{"formula": "Al2S2Te", "sg": "I41md", "xc": "LDA", "electron effective mass m* [mₑ]": 0.34}
{"formula": "YLu₅O₉", "sg": "P31m", "xc": "r²SCAN+D3(BJ)", "electron effective mass m* [mₑ]": 0.45}
{"formula": "AlGa₃InSb₅", "sg": "R3m", "xc": "AK13", "electron effective mass m* [mₑ]": 0.04}
{"formula": "Cd2HgZnS4", "sg": "Pmm2", "xc": "PBEsol+D3(BJ)+U", "electron effective mass m* [mₑ]": 0.10}
{"formula": "Si₂Se₃O", "sg": "C2", "xc": "PBEsol", "electron effective mass m* [mₑ]": 0.57}
{"formula": "Zn2MnI6", "sg": "P-31m", "xc": "r²SCAN+rVV10", "electron effective mass m* [mₑ]": 0.62}
{"formula": "AgYBa₂O₄", "sg": "P4/mmm", "xc": "mBJ", "electron effective mass m* [mₑ]": 1.29}
{"formula": "SnCdK₂S₄", "sg": "I-4", "xc": "optB88-vdW", "electron effective mass m* [mₑ]": 0.34}
{"formula": "CdNaCsS₂", "sg": "I-4m2", "xc": "LDA", "electron effective mass m* [mₑ]": 0.23}
{"formula": "half-Heusler GaPtTa", "xc": "HLE17", "electron effective mass m* [mₑ]": 0.10}
{"formula": "SnInO₃", "sg": "P-31m", "xc": "HSE06+D3(BJ)", "electron effective mass m* [mₑ]": 0.25}
{"formula": "cesium hexafluoroosmate(V)", "sg": "R-3m", "xc": "PBEsol+SOC", "remark": "doubtful", "electron effective mass m* [mₑ]": 9.01}
{"formula": "Cu₃In₂YO₆", "sg": "C2/m", "xc": "SOGGA", "electron effective mass m* [mₑ]": 0.61}
{"formula": "Na₂SiTeO₆", "sg": "R3", "xc": "HSE06", "electron effective mass m* [mₑ]": 0.52}
{"formula": "RbInSnBr6", "sg": "P312", "xc": "PBEsol", "electron effective mass m* [mₑ]": 0.86}
{"formula": "ordered Mg₀.₇₅Zn₀.₂₅Se", "sg": "R-3m", "xc": "r²SCAN+D3(BJ)", "electron effective mass m* [mₑ]": 0.28}
{"formula": "CsHBrI", "sg": "Pm", "xc": "LDA", "electron effective mass m* [mₑ]": 0.42}
{"formula": "SnZnLi₂SeTe₃", "sg": "Cm", "xc": "optB88-vdW", "electron effective mass m* [mₑ]": 0.22}
{"formula": "Cu₄K₄Se₃S", "sg": "Imm2", "xc": "PBEsol", "remark": "doubtful: the gap is so narrow that the bands may be inverted", "electron effective mass m* [mₑ]": 0.07}
{"formula": "Ag2HgCl3I", "sg": "P1", "xc": "PBEsol", "electron effective mass m* [mₑ]": 0.31}
{"formula": "In6GaP4As3", "sg": "R3m", "xc": "r²SCAN+D3(BJ)-ATM", "electron effective mass m* [mₑ]": 0.05}
{"formula": "AlGaB₂P₄", "sg": "Amm2", "xc": "r2SCAN", "remark": "doubtful", "electron effective mass m* [mₑ]": 0.37}
{"formula": "IrCsSe₂", "sg": "P6₃/mmc", "xc": "SOGGA11", "electron effective mass m* [mₑ]": 0.36}
{"formula": "SnPbCdS₃", "sg": "Pmn2₁", "xc": "rev-vdW-DF2", "electron effective mass m* [mₑ]": 0.20}
{"formula": "Ga5NP4", "sg": "R3m", "xc": "HSE06", "electron effective mass m* [mₑ]": 0.11}
{"formula": "Lu₂C₃N₆", "sg": "C2/m", "xc": "optB88-vdW", "electron effective mass m* [mₑ]": 0.76}
{"formula": "Pb4SnSTe4", "sg": "R3m", "xc": "PBEsol", "electron effective mass m* [mₑ]": 0.12}
{"formula": "CsNa2SbSeS3", "sg": "Cm", "xc": "SOGGA11", "electron effective mass m* [mₑ]": 1.99}
{"formula": "tetragonal YLiO₂", "sg": "I4₁/amd", "xc": "mBEEF", "electron effective mass m* [mₑ]": 0.52}
{"formula": "ThMgI₂Br₄", "sg": "C2/m", "xc": "r²SCAN+D3(BJ)", "remark": "doubtful", "electron effective mass m* [mₑ]": 4.45}
{"formula": "Cd2MgHg2ZnS6", "sg": "Cm", "xc": "r²SCAN+D4", "electron effective mass m* [mₑ]": 0.15}
{"formula": "Au₄Rb₆BrCl", "sg": "I4/mmm", "xc": "vdW-DF-C09", "electron effective mass m* [mₑ]": 0.29}